Simulation summary

- R-3m CuCrO2(1-102) on P-31m BaSb2O6(11-20): r2SCAN+rVV10 work of separation 2.16 J/m², shortest distance across 1.93 Å, interface dipole -0.0625 eV
- Fm3̄m Rh (111) on top of Pm3̄m ScRh₃ (111): r2SCAN+rVV10 work of separation 4.98 J/m², shortest distance across 2.64 Å, contact potential 0.829 eV
- Pd (111)/Hf-terminated SrHfO₃ (101): r2SCAN+rVV10 (remark: this method failed a lab check: a work of adhesion's change between two substrates) work of separation 1.48 J/m², work of adhesion (at most twice the metal's surface energy) 1.48 J/m², contact angle 103 degrees
- Fm3̄m Pt (111) on top of P3̄1m SrSb₂O₆ (101̄1): r2SCAN+rVV10 (remark: this method failed a lab check: work of separation) work of separation 1.45 J/m²
- Pna21 CdP2(100) on Fm-3m HfO2(110): r2SCAN+rVV10 work of separation 0.997 J/m², shortest distance across 2.22 Å, interface dipole 1.09 eV
- Bi (0001)/N-terminated tungsten carbide-structured TaN (101̄2): r2SCAN+rVV10 work of separation 0.590 J/m², work of adhesion (at most twice the metal's surface energy) 0.592 J/m², contact angle 25.5 degrees, spacing 2.21 Å
- Pm3̄m ZrIr₃ (111) on top of P6₃/mmc Er (0001): r2SCAN+rVV10 work of separation 4.33 J/m², shortest distance across 2.59 Å, contact potential 1.49 eV
- I4̄2m Cu₂ZnSiTe₄ (001) on top of I4̄m2 KGa₃ (112): r2SCAN+rVV10 work of separation 0.663 J/m², shortest distance across 2.35 Å, interface dipole 0.644 eV
- P6₃mc AlN (112̄0) on top of R3̄ ZnSnF₆ (011̄2): r2SCAN+rVV10 work of separation 2.22 J/m², shortest distance across 1.74 Å, interface dipole -2.88 eV
- Fm3̄m YH₂ (110) on top of Pnma Ni₂Ge (001): r2SCAN+rVV10 work of separation 3.36 J/m², shortest distance across 1.58 Å, contact potential -2.99 eV
- R3̄m PtCoO₂ (011̄2) on top of Pm3̄m BaMoO₃ (100), lattice match 4: r2SCAN+rVV10 work of separation 1.66 J/m², shortest distance across 2.04 Å, contact potential 1.93 eV
- Im3̄m Na (100) on top of Ccce AuSn₄ (010): r2SCAN+rVV10 work of separation 0.857 J/m², shortest distance across 3.04 Å, contact potential -1.65 eV
- Pnma LaInO₃ (100) on top of F4̄3m GaAs (110): r2SCAN+rVV10 work of separation 1.30 J/m², shortest distance across 1.95 Å, interface dipole -1.07 eV
- P63/mmc Ta4AlC3(0001) on Fm-3m Pt(111): r2SCAN+rVV10 work of separation 6.02 J/m², shortest distance across 2.51 Å, contact potential -0.919 eV
- Im-3m Li(110) on P6/mmm NbAu2(10-10), fit 3: r2SCAN+rVV10 work of separation 3.00 J/m², shortest distance across 2.50 Å, contact potential -2.16 eV
- Pm-3m LaMg(111) on P-3m1 Sb2Te(0001): r2SCAN+rVV10 work of separation 2.71 J/m², shortest distance across 2.75 Å, contact potential -1.85 eV
- P4/mmm NbIr (110) on top of Fm3̄m LaSe (100): r2SCAN+rVV10 work of separation 2.35 J/m², shortest distance across 2.74 Å, contact potential 2.27 eV
- I4₁/amd Sn (110) on top of P6₃/mmc ZrNi₃ (101̄1), lattice match 2: r2SCAN+rVV10 work of separation 3.34 J/m², shortest distance across 2.46 Å, contact potential -0.204 eV
- Fm3̄m VH₂ (111) on top of P6/mmm LaCu₂ (0001): r2SCAN+rVV10 work of separation 1.84 J/m², shortest distance across 1.74 Å, contact potential 0.244 eV
- P4̄3m Cu₃NbSe₄ (110) on top of R3̄m RbTbSe₂ (101̄1): r2SCAN+rVV10 work of separation 0.686 J/m², shortest distance across 2.28 Å, interface dipole 1.72 eV
- Fm-3m Cu(111) on P312 SrGeTeO6(0001): r2SCAN+rVV10 (remark: this method failed a lab check: work of separation) work of separation 0.390 J/m²
- P63/mmc BN(0001) on R-3 ZnPdF6(0001): r2SCAN+rVV10 work of separation 0.455 J/m², shortest distance across 2.70 Å, interface dipole -2.17 eV
- P4/nmm BaHBr(001) on F-43m InAs(110): r2SCAN+rVV10 work of separation 0.186 J/m², shortest distance across 3.29 Å, interface dipole -0.0698 eV
- I4/mmm In (101) on top of I4/mcm Ta₂B (101), lattice match 2: r2SCAN+rVV10 work of separation 2.85 J/m², shortest distance across 2.46 Å, contact potential 0.318 eV
- P6₃/mmc TiSe (101̄0) on top of Fm3̄m Cu (111): r2SCAN+rVV10 work of separation 1.67 J/m², shortest distance across 2.29 Å, contact potential -0.803 eV
- P6₃/mmc AuSn (101̄0) on top of Fm3̄m NiO (100): r2SCAN+rVV10 (remark: this method failed a lab check: work of separation) work of separation 1.01 J/m²
- Cm B4C(010) on F-43m YNiBi(110): r2SCAN+rVV10 work of separation 2.77 J/m², shortest distance across 2.00 Å, interface dipole 0.855 eV
- P6₃mc MoN (101̄0) on top of F4̄3m BeTe (100): r2SCAN+rVV10 (remark: this method failed a lab check: work of separation) work of separation 1.64 J/m²
- I4/mmm MoSi₂ (001) on top of Fm3̄m Li₂O (111), lattice match 2: r2SCAN+rVV10 (remark: this method failed a lab check: work of separation) work of separation 0.766 J/m²
- P63/mmc NiSb(10-11) on Fm-3m TiC(100): r2SCAN+rVV10 work of separation 2.19 J/m², shortest distance across 1.87 Å, contact potential -0.122 eV
- Fd-3m ZrMo2(100) on P63mc MgTe(11-20): r2SCAN+rVV10 (remark: this method failed a lab check: work of separation) work of separation 1.98 J/m²
- Fm-3m Cu(110) on P2/c ScNbO4(010), fit 4: r2SCAN+rVV10 (remark: this method failed a lab check: work of separation) work of separation 1.02 J/m²